First-principles data

Q: What does DFT-r2SCAN give for A15 HgTi3 (space group Pm-3n, cubic)?
A: The mean Bader charge (Ti) is 0.73 e and the mean Bader charge (Hg) is -2.18 e.

Q: What does r2SCAN+rVV10 give for triclinic C14H10N2O6V (space group P-1, triclinic)?
A: The mean Bader charge (N) is -1.35 e, the mean Bader charge (H) is 0.21 e, the mean Bader charge (V) is 2.09 e, the mean Bader charge (C) is 0.39 e and the mean Bader charge (O) is -1.17 e.

Q: What does r2SCAN+rVV10 give for NdSe2 (space group P21/c)?
A: The mean Bader charge (Nd) is 1.87 e and the mean Bader charge (Se) is -0.93 e.

Q: What does DFT-r2SCAN give for PtCu3Zn4 (space group Pmma)?
A: The mean Bader charge (Pt) is -1.02 e, the mean Bader charge (Cu) is -0.07 e and the mean Bader charge (Zn) is 0.31 e.